Computed values

Ag1 Cu1 S4 Tl2 in I-42m, #121 was studied in DFT (PBEsol), where its volume per atom equals 23 A^3/atom.